IrBiTe (space group Pca21, No. 29)
functional: BEEF-vdW
calculated minimum direct band gap: 0.517 eV

PNO (space group I212121, No. 24), uniaxial strain ε = +0.8% along [100]
functional: DFT (r2SCAN)
atomic volume: 13 Å^3/atom

RhAlI6 (space group C2, No. 5)
functional: rVV10
electron band mass: 0.86 m₀

Ti2Pt2GeSi (space group R3m), -2% biaxial strain in the (0001) plane
functional: DFT (r2SCAN)
remark: without LO-TO splitting
highest-frequency Γ mode without LO–TO splitting: 336 cm-1

WGe2 (space group I4/mmm), -0.5% uniaxial strain along [110]
functional: DFT (r2SCAN)
calculated energy band gap: 0.0 eV

Al4Se3Po2 (space group C2/m)
functional: HSE12s
average DOS within approximately ±0.2 eV of the Fermi level: 0.242 states/eV per atom

Sr2WCO6 (space group P-1, No. 2)
functional: DFT (r2SCAN)
Debye temperature Θ_D from the average sound velocity: 387.7 K

Pt4Pd3Si (space group I4/mmm), +1.12% shear strain between [110] and [001]
functional: DFT (PBEsol)
lowest q = 0 optical phonon frequency ν_opt (minus sign if imaginary): 74.11 cm-1

Sc3NiGa3Ge2 (space group P-62m, No. 189)
functional: DFT (r2SCAN)
phonon-limited basal-plane resistivity at 300 K: 38.68 micro-ohm cm
phonon-limited resistivity along the c axis at 300 K: 53.63 micro-ohm cm
λ_ep: 0.450
electron mean free path at 300 K: 5.108 nm

Rb2ThAu2Te4 (space group C2/m, No. 12)
functional: hybrid DFT (HSE06)
calculated energy band gap: 1.4 eV

Ag2In (space group R3m, No. 160)
functional: r2SCAN+D3(BJ)-ATM
calculated energy band gap: 0.0 eV

RbBaHgSb (space group F-43m)
functional: PET-MAD-S 1.6+D3(BJ) (machine-learned potential)
remark: without LO-TO splitting
highest-frequency Γ mode without LO–TO splitting: 101 cm-1